Simulation summary

According to HSE06, a two-dimensional crystal of VOBr has a largest spin moment on one atom of 1.517 μB.
At the PBE+D3(BJ) level, a substitutional carbon impurity at the nitrogen site (site 1 of 2) in beta-Si3N4 (1 out of 16) shows a largest spin moment on one atom of 0.358 μB.
According to PBEsol, MgMn3F8 [Immm] has a largest spin moment on one atom of 4.189 μB.
According to PBE, Ti3InO6 [R3, #146] (remark: doubtful) has a largest spin moment on one atom of 0.694 μB.
At the HSE06 level, the (0001) facet of Ni2O3 [R-3c, #167] (t_film = 4.4 Å) shows a largest spin moment on one atom of 1.554 μB.
According to RPBE, a neutral H interstitial in M'-YTaO4 [P2/c] (24-atom cell) has a largest spin moment on one atom of 0.442 μB.
At the r2SCAN level, LiAgReI6 [R3] shows a largest spin moment on one atom of 2.249 μB.
According to HSE06, the (100) facet of MnSeO3 [Pnma, #62] (t_film = 12.0 Å) (remark: not the ground state) has a largest spin moment on one atom of 4.604 μB.